compound	symmetry	case	method	remark	result
CaF2(111)	-	reaction CaH* + F* → Ca vacancy + CaHF(g) at a top Ca atom (originally bonded to 7 F), 1.52 nm² cell	ωB97M-V//r2SCAN+rVV10	not checked against measurements	desorption energy of the etching product 6.35 eV
bare Pt(111) substrate	-	ordered monolayer of the carboxylic acid C19H38O2 (R-COOH → RCOO* + ½ H2, R = octadecyl), 4.28 × 10¹⁴ molecules/cm², 2 per cell	rev-vdW-DF2	not checked against measurements	ΔE$_{rxn}$ per molecule (vs uncoated surface + gas, negative if favourable) -1.72 eV; areal reaction energy ΔE/A (uncoated surface and gas as reference, ΔE < 0 favorable) -7.4 eV/nm²; work function of the bare surface 5.98 eV
(01-12)-oriented InF$_3$ surface	-	reaction In(dmae)* + 2 F* → In vacancy + InF2(dmae)(g) (dmae = 2-dimethylaminoethoxide) at a top In atom (originally bonded to 6 F), A = 1.17 nm² per surface cell	r2SCAN+rVV10	not checked against measurements	desorption energy of the etching product 4.95 eV
As on Ga's site near the interface of HfO2 on GaAs(110)	-	4.9 Å into the GaAs from interface 2, the lower (110) face of GaAs against HfO2, at a site bonded to 4 As	TASK	one site in one model; a metastable level in HSE06; the same calculation in HSE06 missed its lab check	thermodynamic charge-state transition energy (0/-1) from the valence band top of GaAs 1.44 eV; thermodynamic charge-state transition energy (-1/-2) from the valence band top of GaAs 0.91 eV
AlH$_3$(N(CH$_3$)$_3$)* → AlH$_3$* + N(CH$_3$)$_3$* on Mo(110) precovered with 14.3 Al per nm²	-	lateral cell area: 1.12 nm²	optB88-vdW//rev-vdW-DF2	the same calculation in rev-vdW-DF2 missed its lab check on clean surfaces' barriers	forward barrier E$_a$,fwd, referenced to the adsorbed reactant 0.62 eV; transition-state energy referenced to the vapor-phase reactant -1.02 eV
PtAl$_2$	No. 225	O$_{i}$, with one Pt atom displaced off-site	DFT (r2SCAN)	another form has nearly the same energy	point-defect relaxation volume from a 192-site supercell calculation 5.3 Å3; d$_{min}$(defect–Al) 1.86 Å; Bader charge of the O defect atom -1.81 e
ring cyclo[C(CH$_3$)(SiI$_3$)CHCHCHCH] going to MeCp plus SiI$_3$, all adsorbed, on the Sc/Si-terminated ScSi(010) facet (axes c < a < b)	-	-	harmonic transition-state theory on RPBE//rev-vdW-DF2	it probably has a faster way to split; only an estimate, as no saddle converged; a reactant or product has no intact minimum	log10 of the backward rate constant in site⁻¹ s⁻¹ at 300 °C and unit coverages -13.9
GaN	-	Al$_{Ga}$–Si$_{Ga}$ center, charge state +1	DFT (r2SCAN)	-	Bader atomic charge at a single N site (distance to defect centre: 3.3 Å) -1.80 e; Bader atomic charge at a single Ga site (distance to defect centre: 3.5 Å) 1.62 e; average partial charge from Bader analysis of 2 gallium atoms 4.2 Å away from the defect center 1.62 e
(0001)-oriented wurtzite-type AlN between Ru(0001) electrodes at zero bias	-	8 cation planes thick, hcp Ru strained to fit the film, abrupt single-domain model, with 2/3 N added for each outermost cation at its top interface	RPBE on r2SCAN+rVV10 geometries	not checked against measurements	interface-averaged electron Schottky barrier in the up-polarized state minus that in the down-polarized state 0.54 eV; E$_{up}$ − E$_{down}$ per unit area -1.36 J/m²
free-standing (101) slab of tetragonal (P42/nmc) Hf$_{0.5}$Zr$_{0.5}$O$_2$ with 6 cation layers	-	indices on the 3.6×3.6×5.2 Å cell, Hf/Zr in alternate planes, no passivation, 2 In_Hf and 1 V_O per 45 Å² supercell, dopants directly beneath the surface cation layer	PBEsol on r2SCAN+rVV10 geometries	the same calculation in r2SCAN+rVV10 missed its lab check; the doped film is only metastable; the doped film is only metastable with the dopants in the middle; includes a rearrangement of a face with the dopants in the middle	In segregation energy relative to the film centre, negative when favourable -0.417 eV per In
hydrogen-passivated Ge(100)-2×1 surface with one hydrogen atom on each dimer atom	-	etch step (*Ge)GeF3 + HF(g) + NH3(g) → *GeH + GeF4(g) + NH3(g) (HF breaking the last Ge-Ge back bond, with NH3 as the proton's relay; once the site has reacted with 2 HF), 1.28 nm² slab model	r2SCAN+rVV10	this method missed its lab check on barriers; a higher saddle may lie on the way; the saddle covers only part of the step	intrinsic activation barrier (referenced to the adsorbed reactants) 1.59 eV; ΔE$_{TS}$ vs. isolated reactants 0.33 eV; overall energy barrier (largest increase from any state to a subsequent one, including desorption) 1.73 eV
the reaction SiHCl3* → SiHCl2* + Cl* on Co/Si-terminated CoSi(100) precovered with 4.3 PF3 per nm²	-	1.17 nm² cell	RPBE//rev-vdW-DF2	the saddle has no imaginary mode on a rigid slab; an earlier saddle may be higher	E$_a$,rev (from separately adsorbed products) 2.11 eV; transition-state energy referenced to the vapor-phase reactant 2.95 eV
reaction Ru(acac)2(CO)2* → Ru(acac)(CO)2* + acac* on Al-terminated RuAl(100) precovered with 2.5 CH3 per nm²	-	1.61 nm² cell, acac: acetylacetonate	r2SCAN+rVV10//rev-vdW-DF2	the same calculation in rev-vdW-DF2 missed its lab check on clean surfaces' barriers	forward barrier E$_a$,fwd, referenced to the adsorbed reactant 0.88 eV
Ti_Mo+V_Te defect complex in free-standing 2H-MoTe$_2$ single layer	-	-	rev-vdW-DF2	such values missed their lab check	charge-state transition level (2+/+) referenced to the VBM -0.52 eV; charge-state transition level (2+/+) under the CBM 1.63 eV; ε(+2/+1) − E$_{vac}$ -5.60 eV; charge-state transition level (+/0) referenced to the VBM 0.06 eV; charge-state transition level (+/0) under the CBM 1.05 eV
interstitial O in amorphous In-Ga-Zn oxide (In:Ga:Zn = 10:1:1)	-	at a site where it rests at charge 0 as a peroxide ion, with O bonded to In at 2.17 Å, In at 2.21 Å, and O bonded to In at 2.16 Å, In at 2.24 Å	DFT (r2SCAN)	a learned potential made the glass; not checked against measurements, and a related check on crystals missed; a single hole may be bound too weakly; one site in one model; includes a lasting rearrangement of the glass	effective U parameter (correlation energy) -0.77 eV
HfZrO4	Pc	Al on Zr's site next to W on Hf's site, polar orthorhombic phase, Hf and Zr in alternate (001) planes, charge 0, spin 1/2, about C1 symmetry, nucleus: Hf with 7 O at 2.03 to 2.35 Å, 3.51 Å from the atom with the most spin	DD-PBE0 on HSE06 geometries	hardly checked against measurements for such a metal; the isotropic part lacks core polarization	A$_{iso}$(¹⁷⁷Hf) 17.5 MHz; ¹⁷⁷Hf dipolar HFC A$_{dip}$ (A∥ = A$_{iso}$ + 2A_dip) 0.80 MHz
bare Ir(111)	-	N atom (bonded to 2 C and Al) of intact adsorbed Al(NMe2)3, coverage 0.98 per nm²	RPBE ΔSCF on r2SCAN+rVV10 geometries	not checked against measurements	core-level N 1s binding-energy shift (relative to N bonded to 2 C and Al in gaseous Al(NMe2)3, after adding the adsorbate-free surface's work function) -0.91 eV
bare rutile TiO$_2$(110)	-	ordered monolayer of the carboxylic acid C19H38O2 (R-COOH → RCOO* + H*, R = octadecyl, H* on a surface anion), 5.23 × 10¹⁴ molecules/cm², 2 per cell	rev-vdW-DF2	not checked against measurements; sensitive to the slab's thickness; not every molecule is bonded to the surface; protons moved, so the layer isn't quite the equation's product	ΔE$_{rxn}$ per molecule (vs uncoated surface + gas, negative if favourable) -2.80 eV; areal reaction energy ΔE/A (uncoated surface and gas as reference, ΔE < 0 favorable) -14.6 eV/nm²
NbB$_2$	No. 191	Zn$_{Nb}$	DFT (r2SCAN)	not checked against measurements; the ideal crystal is unstable in this method	heat of solution of zinc (references: bulk Zn and bulk Nb) 3.07 eV
zinc-blende GaAs	F-43m	As on Ga's site next to Te on As's site, charge 0, spin 1/2, about C3v symmetry, nucleus: Te with 3 Ga at 2.63 Å, part of the defect, 3.43 Å from the atom with the most spin	PBEsol on HSE06 geometries	-	N↑ − N↓ in the atom's Voronoi cell 0.023 electrons
hydroxylated β-Ga2O3(010), with 5.8 terminal OH and 5.8 bridging OH per nm²	-	O atom (bonded to H and C, and to Ga of the surface; donating 2 H bonds to O) of intact adsorbed MeOH, coverage 0.73 per nm²	PBEsol ΔSCF on r2SCAN+rVV10 geometries	its lab check passed, but had no case like this	binding energy E$_b$ of the oxygen 1s level with respect to the vacuum level of the surface without adsorbates (calibrated to one measured line) 538.62 eV; O 1s relative binding energy (substrate line set to zero) 2.85 eV
water-induced Si–Si bond scission in the Si(SiH$_3$)F$_2$-SiH$_3$ cluster model of silicon in aqueous solution	-	without additional explicit water molecules, etchant 1 mol L⁻¹, direct path (no adduct)	DLPNO-CCSD(T)/CBS//B3LYP-D4 plus ωB97M-V/SMD solvation	this method missed its lab check; the change with temperature is unreliable	log10(k$_{Eyring}$/s⁻¹) per bond at 80 °C in pure water -10.3; log10(k$_{Eyring}$/s⁻¹) per bond at 160 °C in pure water -6.8
W replacing Ni at the coincidence interface of NiAl(110) with O-terminated α-quartz SiO$_2$(0001)	-	area per solute 1.74 nm², supercell with 15:8 surface cells, rotation angle 30°, in-plane strains in SiO$_2$ of 2.9% and 0.8%	DFT-PBEsol	not checked against measurements; an idealized interface, with no sites tried inside the SiO2; the partner has distorted	impurity segregation energy at the most favourable site with respect to a substitutional lattice site in bulk NiAl (negative = exothermic) -1.17 eV
GaSb	-	Ni$_{Ga}$, M$_{tot}$ = 2 μ_B at q = -1, M$_{tot}$ = 1 μ_B at q = -2	DFT (r2SCAN)	one charge would lose its carrier to a band	configuration-coordinate difference ΔQ between the q = -1 and q = -2 equilibrium geometries 2.71 amu^½ Å; maximum atomic displacement between charge states -1 and -2 0.11 Å